compound, symmetry, case, theory, remark, result
Al3AuRh2Zr3(10-10) surface, P-62m, 6.3 Å film, r²SCAN, -, DOS within ~0.2 eV of EF 0.763 states/eV per atom
NbWMo3, I4mm, "(110) surface, 6.7 Å film", r²SCAN, -, DOS within ~0.2 eV of EF 0.978 states/eV per atom
InTa3, -, "slab model of the (110) surface, about 7 Å thick", LDA, -, DOS within ~0.2 eV of EF 1.012 states/eV per atom
ordered Hf0.5Ti0.5N, R-3m, -, GGA-PBEsol, -, DOS within ~0.2 eV of EF 0.386 states/eV per atom; average electron speed at the Fermi level 6.709 10⁵ m/s
Y3PS2(10-10) surface, P-3m1, 13.5 Å film, MS-PBEl, -, DOS within ~0.2 eV of EF 0.359 states/eV per atom
Al2Fe8Si(001) surface, C2/m, 10.6 Å film, HSE, -, DOS within ~0.2 eV of EF 0.269 states/eV per atom; spin polarization near EF -6.58 %; maximum atom-resolved spin moment 3.111 μB
VHfS2Se2, Pm, "2D sheet, 1 layer", r2SCAN+D3(BJ), -, DOS within ~0.2 eV of EF 0.265 states/eV per atom; spin polarization near EF 65.90 %; maximum atom-resolved spin moment 1.341 μB
ZnPt5(110) surface, P4/mmm, 9.7 Å film, GGA-PBEsol, doubtful, DOS within ~0.2 eV of EF 1.234 states/eV per atom
ordered Zr0.5Ti0.5B2(11-20) surface, P6/mmm, 9.3 Å film, BLYP, -, DOS within ~0.2 eV of EF 0.494 states/eV per atom
ZnTi2Ge3, -, "slab model of the (110) surface, about 8 Å thick (on the ordered crystal's own axes)", vdW-DF-cx, -, DOS within ~0.2 eV of EF 0.619 states/eV per atom
InNiNb4C2(11-20) surface, P-6m2, 6.2 Å film, HISS, -, DOS within ~0.2 eV of EF 0.418 states/eV per atom
Hf2Ru, P4/mmm, "(110) surface, 4.5 Å film", r²SCAN, -, DOS within ~0.2 eV of EF 0.916 states/eV per atom
Pd2Ga2Al, P-3m1, "(10-10) surface, 11.0 Å film", optPBE-vdW, -, DOS within ~0.2 eV of EF 0.394 states/eV per atom
Au2MgSrGe2, P-3m1, -, LDA, -, DOS within ~0.2 eV of EF 0.365 states/eV per atom
Cu3Ag2(0001) surface, R-3m, 10.7 Å film, GGA-PBEsol, -, DOS within ~0.2 eV of EF 0.295 states/eV per atom
Cu5Rh, P4/mmm, -, HISS, -, DOS within ~0.2 eV of EF 0.322 states/eV per atom
Ag8Y(110) surface, I4/mmm, 18.6 Å film, r²SCAN, -, DOS within ~0.2 eV of EF 0.436 states/eV per atom
Co8Ga, I4/mmm, "(001) surface, 5.2 Å film", GGA-PBEsol, -, DOS within ~0.2 eV of EF 1.363 states/eV per atom; spin polarization near EF -72.37 %; maximum atom-resolved spin moment 1.795 μB
Ru2LaB2(010) surface, Fddd, 9.1 Å film, HSE03, -, DOS within ~0.2 eV of EF 0.432 states/eV per atom
MgScCu2Ga2, P-3m1, "(11-20) surface, 8.5 Å film", vdW-DF3-opt1, -, DOS within ~0.2 eV of EF 0.526 states/eV per atom
Ti2Ge(101) surface, P4/nmm, 9.7 Å film, HSEsol, -, DOS within ~0.2 eV of EF 0.664 states/eV per atom
CuAg8(001) surface, P-1, 6.1 Å film, r2SCAN+D3(BJ)-ATM, -, DOS within ~0.2 eV of EF 0.306 states/eV per atom
VTi4N4(001) surface, I4/m, 4.2 Å film, LDA, -, DOS within ~0.2 eV of EF 0.728 states/eV per atom
CuPd2Ca2(100) surface, Fdd2, 7.2 Å film, r²SCAN, -, DOS within ~0.2 eV of EF 0.384 states/eV per atom